{"compound": "rhombohedral HgBe3TeS3", "space_group": "#160", "method": "hybrid DFT (HSE06)", "calculated VBM–CBM gap [eV]": 1.81}
{"compound": "MgCdSTe", "space_group": "P4/mmm", "method": "hybrid DFT (HSE06)", "calculated VBM–CBM gap [eV]": 0.00}
{"compound": "orthorhombic CdGePAs", "space_group": "#24", "method": "r2SCANh", "calculated VBM–CBM gap [eV]": 1.15}
{"compound": "trigonal Ta2Hf2CN3", "space_group": "#164", "method": "hybrid DFT (HSE06)", "calculated VBM–CBM gap [eV]": 0.00}
{"compound": "L12 Pd3V", "method": "DFT (r2SCAN)", "calculated VBM–CBM gap [eV]": 0.00}
{"compound": "monoclinic GaLa2N3(001) surface", "space_group": "#15", "system": "17.8 Å thick film", "method": "hybrid DFT (HSE06)", "calculated VBM–CBM gap [eV]": 2.56}
{"compound": "monoclinic Te4Bi3AsCl4", "space_group": "#8", "method": "rev-vdW-DF2", "calculated VBM–CBM gap [eV]": 0.83}
{"compound": "CsPdC2N2Br", "space_group": "I4/mmm", "method": "hybrid DFT (HSE06)", "calculated VBM–CBM gap [eV]": 2.52}
{"compound": "tetragonal GaRb4I5(110) surface", "space_group": "#79", "system": "15.9 Å thick film", "method": "hybrid DFT (HSE06)", "calculated VBM–CBM gap [eV]": 4.03}
{"compound": "orthorhombic NiCo(001) surface", "space_group": "#62", "system": "9.9 Å thick film", "method": "HSE03", "calculated VBM–CBM gap [eV]": 0.00}
{"compound": "tetragonal LiSbSe2", "space_group": "#141", "method": "WC", "calculated VBM–CBM gap [eV]": 0.00}
{"compound": "hexagonal Bi2In2Ca(0001) surface", "space_group": "#194", "system": "9.2 Å thick film", "method": "r2SCAN+D3(BJ)", "calculated VBM–CBM gap [eV]": 0.00}